Calculated properties

PBEsol run on Pb3Sn2S3Se2 (R-3m) (remark: without LO-TO splitting) finished: highest zone-center phonon = 223 cm⁻¹
r2SCAN run on Zn5S2SeTe2 (C2/m) (remark: without LO-TO splitting) finished: highest zone-center phonon = 260 cm⁻¹